According to SevenNet-0 (machine-learned potential), InNi<sub>4</sub>Sc (F-43m) has a ΔE<sub>f</sub> of -0.42 eV per atom.
At the PET-OMat-S (machine-learned potential) level, In4N3As (Pmm2) shows a ΔE<sub>f</sub> of 0.09 eV per atom.
According to MS2, GaCuNi<sub>2</sub> (I4/mmm) (remark: doubtful: it includes the strain energy of another functional's geometry) has a ΔE<sub>f</sub> of -0.29 eV per atom.
At the BEEF-vdW level, Tl<sub>2</sub>YLaTe<sub>2</sub>S<sub>2</sub> (P2/m) shows a ΔE<sub>f</sub> of -1.30 eV per atom.
According to optB86b-vdW, ordered In<sub>0.25</sub>Ga<sub>0.75</sub>P<sub>0.25</sub>Sb<sub>0.75</sub> (Cm) (remark: doubtful: it includes the strain energy of another functional's geometry) has a ΔE<sub>f</sub> of 0.04 eV per atom.
According to vdW-DF3-opt2, Pt3IrSi2 (Cm) (remark: doubtful: it includes the strain energy of another functional's geometry) has a ΔE<sub>f</sub> of -0.68 eV per atom.
At the DFT (r2SCAN) level, MnAs<sub>2</sub> (Pnnm) (remark: doubtful: it includes the strain energy of another functional's geometry) shows a ΔE<sub>f</sub> of -0.14 eV per atom.
According to DFT-LDA, AlIn<sub>2</sub>Sb<sub>3</sub> (I-4m2) has a ΔE<sub>f</sub> of -0.10 eV per atom.
According to DFT (r2SCAN), GaSnSr<sub>2</sub>Si (Pm) has a ΔE<sub>f</sub> of -0.55 eV per atom.
According to DFT (PBEsol), ZnMgHgS<sub>2</sub>Se (Pm) has a ΔE<sub>f</sub> of -0.75 eV per atom.
At the DFT-LDA level, CsTaN2 (I-42d) (remark: doubtful: it includes the strain energy of another functional's geometry) shows a ΔE<sub>f</sub> of -1.17 eV per atom.
According to SevenNet-l3i5 (machine-learned potential), SnSrP<sub>2</sub>O<sub>8</sub> (C2/m) has a ΔE<sub>f</sub> of -2.36 eV per atom.
According to DFT-LDA, ordered BaZr<sub>0.5</sub>Ti<sub>0.5</sub>O<sub>3</sub> (Fm-3m) (remark: doubtful: it includes the strain energy of another functional's geometry) has a ΔE<sub>f</sub> of -3.64 eV per atom.
According to WC, Rh<sub>2</sub>MgCaN<sub>2</sub> (P4/mmm) has a ΔE<sub>f</sub> of -0.63 eV per atom.
According to DFT (PBEsol), AlGaCdSTe<sub>3</sub> (P1) has a ΔE<sub>f</sub> of -0.47 eV per atom.
According to DFT-LDA, V<sub>2</sub>MgBr<sub>6</sub> (C2/m) (remark: not the ground state; doubtful: it includes the strain energy of another functional's geometry) has a ΔE<sub>f</sub> of -1.32 eV per atom.